At the r2SCAN level, substitutional B on the Si site at the C-core 90° Shockley partial in SiC [#216] (Burgers vector 1/6⟨112⟩, line along ⟨110⟩, glide plane (111), core structure: glide set, with the double-period reconstruction, one defect per 12.3 Å of line) (remark: this method missed its lab check in Si) shows an E_b to the dislocation (E_b > 0 attractive), E_F − E_VBM = 0.52 eV of 1.11 eV and an E_b to the dislocation (E_b > 0 attractive), E_F − E_VBM = 1.72 eV of 0.54 eV.
According to r2SCAN, Cd on Ga's site at the Ga core of the 30° Shockley partial in GaAs [F-43m] (Burgers vector 1/6⟨112⟩, line along ⟨110⟩, glide plane (111), core structure: glide set, with its core atoms paired along the line, one defect per 16.0 Å of line) (remark: this method missed its lab check in Si; includes the potential of a charged line, which depends on the cell) has a defect–dislocation binding energy at midgap E_F, q = +1 at the core and q = -1 in the bulk, positive for attraction of 0.29 eV and a defect–dislocation binding energy for q = -1, positive for attraction of 0.22 eV.
According to HSE06 on r2SCAN geometries, Cu interstitial at the Al-core 90° Shockley partial dislocation in AlAs [#216] (Burgers vector 1/6⟨112⟩, line along ⟨110⟩, glide plane (111), core structure: glide set, with the double-period reconstruction, one defect per 16.1 Å of line) (remark: the same calculation in r2SCAN missed its lab check in Si; includes the potential of a charged line, which depends on the cell) has a defect–dislocation binding energy for q = +1, positive for attraction of 0.92 eV.
At the HSE06 on r2SCAN geometries level, Li interstitial at the P core of the perfect 60° dislocation in InP [#216] (Burgers vector 1/2⟨110⟩, line along ⟨110⟩, glide plane (111), core structure: glide set, with a 5/7 ring and a single period, one defect per 16.7 Å of line) (remark: the same calculation in r2SCAN missed its lab check in Si; includes the potential of a charged line, which depends on the cell) shows a defect–dislocation binding energy for q = +1, positive for attraction of 0.53 eV.
At the r2SCAN level, interstitial tungsten atom at a 90° Shockley partial dislocation in Si [#227] (Burgers vector 1/6⟨112⟩, line along ⟨110⟩, glide plane (111), core structure: glide set, with the single-period reconstruction, one defect per 15.4 Å of line) (remark: this method missed its lab check) shows a defect–dislocation binding energy for q = 0, positive for attraction of 0.78 eV and a defect–dislocation binding energy for q = +1, positive for attraction of 0.75 eV.
According to r2SCAN, the antimony vacancy in the core of the 30° Sb-core Shockley partial in AlSb [#216] (Burgers vector 1/6⟨112⟩, line along ⟨110⟩, glide plane (111), core structure: glide set, with its core atoms paired along the line, one defect per 17.5 Å of line) (remark: this method missed its lab check in Si) has a defect–dislocation binding energy for q = 0, positive for attraction of 1.41 eV.
According to r2SCAN, Li interstitial at the P core of the perfect 60° dislocation in GaP [#216] (Burgers vector 1/2⟨110⟩, line along ⟨110⟩, glide plane (111), core structure: glide set, with a 5/7 ring and a single period, one defect per 15.4 Å of line) (remark: this method missed its lab check in Si; includes the potential of a charged line, which depends on the cell) has a defect–dislocation binding energy for q = +1, positive for attraction of 0.78 eV.
At the r2SCAN level, interstitial nitrogen atom at a 90° Shockley partial dislocation in Ge [#227] (Burgers vector 1/6⟨112⟩, line along ⟨110⟩, glide plane (111), core structure: glide set, with the double-period reconstruction, one defect per 16.1 Å of line) (remark: this method missed its lab check in Si; the core shifts or is rebuilt, so it depends on the defects' spacing) shows a defect–dislocation binding energy for q = -1, positive for attraction of 1.90 eV.
According to r2SCAN, substitutional Ca on the Ga site at a mixed-type threading dislocation with b = a + c in GaN [#186] (Burgers vector 1/3⟨11-23⟩, line along [0001], glide plane (1-100), lowest core structure found, one defect per 10.4 Å of line) (remark: this method missed its lab check in Si; may not be converged with the cell's size; the clean core glided as it trapped holes) has an E_b to the dislocation (E_b > 0 attractive), E_F − E_VBM = 0.5 eV of 2.91 eV and an E_b to the dislocation (E_b > 0 attractive), E_F − E_VBM = 1.99 eV of 2.50 eV.